r2SCAN gives Ag2Ni3Rh in Amm2 a density of 10.22 g cm⁻³, an average nearest-neighbour interatomic distance of 2.543 Å, an a of 4.332 Å, a unit-cell edge length b of 7.897 Å, a unit-cell edge length c of 4.700 Å and an average of the 12 shortest interatomic distances from the Ni site of 2.655 Å.
B3PW91 gives C2H8ClN5O in P-1 (at 2 GPa) a theoretical band-gap energy of 6.09 eV.
PBEsol predicts that Al4RhScSn in P4/mmm (on the lattice of ScRhGaAl4) has an electronic DOS in a window of about ±0.2 eV centered on the Fermi energy of 0.315 states/eV per atom, a Voigt–Reuss–Hill shear modulus of 61.59 GPa, an isotropic Young's modulus in the Voigt–Reuss–Hill (VRH) scheme of 160.2 GPa, an elastic stiffness constant C11 of 239.9 GPa, an elastic stiffness constant C12 of 72.57 GPa and an elastic stiffness constant C13 of 86.37 GPa.
PBEsol predicts that AgBa4O6Y in Cmcm (at 20 GPa) has a theoretical direct band gap of 1.344 eV.